First-principles data

compound & symmetry & system & theory & remark & result \\
\hline
gaseous Pt(OH) & - & name: hydroxoplatinum & ωB97M-V//ωB97X-D3(BJ) & - & Pt 5d contribution to the orbital from which the electron is removed in vertical ionisation 50 %; Pt 6s contribution to the orbital from which the electron is removed in vertical ionisation 39 %; O 2p contribution to the orbital from which the electron is removed in vertical ionisation 8 %; root-mean-square orbital radius r$_{rms}$ of the electron removed by vertical ionization 1.4 Å \\
the gas-phase dissociative ionization e⁻ + TaO2(OH) → TaO(OH) + O⁺ + 2 e⁻ & - & - & ωB97M-V//ωB97X-D3(BJ) & not checked against measurements; spin-contaminated & thermodynamic threshold (T = 0 K) 20.32 eV \\
aqueous conversion of [In(C2H3N3)(H2O)5]³⁺ (octahedral, singlet, ligand bound by 1 ring N, protonated at ring N) to [In(C2H3N3)(H2O)6]³⁺ (pentagonal bipyramidal, singlet, ligand bound by 1 ring N, protonated at ring N) & - & balanced by liquid water; ligand, in any protonation state: 1,2,4-triazole & r2SCAN-D4/SMD//B3LYP-D4 with no outer waters & not checked against measurements & standard Gibbs energy change at 25 °C 7.3 kJ/mol \\
an isolated pair of neutral Mn and Au atoms & - & lowest electronic state found, head-on collision, by centre-of-mass energy & scalar-relativistic MP2 & not checked against measurements & classical turning point at 1 eV 1.902 Å; classical turning point at 3 eV 1.808 Å; classical turning point at 10 eV 1.622 Å; classical turning point at 30 eV 1.383 Å; classical turning point at 100 eV 1.100 Å \\
methylated amorphous SiO2 (a model of SiOCH), with 2.8 Si-CH3 and 1.4 OH per nm², carrying the product of O-H* + Mo(NtBu)2(NMe2)2 → O-Mo(NtBu)2(NMe2)* + HNMe2 & - & H2 adsorbed, 1.45 nm² of surface per supercell & transition-state theory on optB88-vdW//r2SCAN+rVV10 & not checked against measurements; one patch of a glass that a learned potential made; the reference surface relaxed to a lower form; the slab may have a lower form & log10 of the rate constant for non-dissociative desorption in s⁻¹ at 350 °C 13.1; log10 of the rate constant for non-dissociative desorption in s⁻¹ at 450 °C 13.0 \\
2H-tungsten disulphide & P6$_{3}$/mmc, hexagonal & V$_{W}$–C$_{S}$ center, 2H polytype, at the measured lattice, charge 0, atom: C with 3 S at 1.79 to 1.81 Å and 2 W at 2.21 to 2.62 Å, part of the defect & r2SCAN & - & ground-state q$_{Bader}$(C) -0.57 e \\
adsorbate-free β-Si$_{3}$N$_{4}$(0001) & - & surface N atom (bonded to H and 2 Si; 0.3 Å below the adsorbate-free surface's top heavy atom) beside reacted H2O (split into OH (on Si) and H (on N)), adsorbate coverage of 0.67 per nm² & r2SCAN+rVV10 & the surface is metastable, as it has a lower form; other products may be lower & N–H bond length 1.01 Å; N–Si bond length 1.71 Å \\
gas-phase dissociative ionization e⁻ + TaCl4(NMe2) → TaCl4 + NMe2⁺ + 2 e⁻ & - & - & PBE0-D3(BJ)//ωB97X-D3(BJ) & not checked against measurements; a ground state's spin is unsure; the ion is taken intact, though it has a lower isomer & thermodynamic threshold (T = 0 K) 11.85 eV \\
amorphous oxide with a metal composition of In:Ga:Zn = 5:1:3 & - & Ga atom (bonded to 5 O at 1.84 to 2.06 Å), defect-free quenched configuration #3 & HSE06 on r2SCAN geometries & such values missed their lab check; a learned potential made the glass & C_Q(⁷¹Ga) -15.0 MHz \\
non-crystalline In-Zn oxide of metal composition In:Zn = 1:1 & - & O atom (of a hydroxyl; neighbours In at 2.20 Å (which has 4 O), In at 2.24 Å (6 O), In at 2.27 Å (5 O); H at 1.007 Å; 1.01 Å from the defect) at interstitial H (charge -1; as a hydroxyl; nearest metals Zn at 2.3 Å, In at 2.5 Å, In at 2.6 Å, In at 2.8 Å and In at 2.8 Å) & LAK ΔSCF on r2SCAN geometries & a learned potential made the glass; metals trap two of the electrons, and in HSE06 such forms are almost never as stable as charge +1; includes a lasting rearrangement of the glass; without the cell's charged background, about 0.2 eV higher per unit of positive charge & O 1s BE shift vs. mean O BE of the defect-free film 1.22 eV \\
an N vacancy near the interface of pseudomorphic Al0.25Ga0.75N on GaN(0001) & - & 1.6 Å into the Al0.25Ga0.75N from interface 2, the N face, (000-1), of GaN against Al0.25Ga0.75N, at a site bonded to 1 Al + 3 Ga & HSE06 & one site in one model; this method missed its lab check & isotropic part of the 69Ga hyperfine tensor at the atom with the largest spin, charge state +2 81.5 MHz \\
OsF$_{4}$ + O⁺ dissociation channel of isolated OsOF$_{4}$⁺ & - & - & ωB97M-V//ωB97X-D3(BJ) & not checked against measurements; far from the other functionals; a ground state's spin is unsure & energy change on dissociation at 0 K 7.16 eV \\